{"formula": "orthorhombic Mg3O4Zn", "sg": "Pmmm", "case": "uniaxial strain ∥ [100]: -1%", "xc": "DFT (PBEsol)", "d_max from Zn to its first coordination shell [Å]": 2.129, "⟨ε⊥⟩ [%]": 0.219}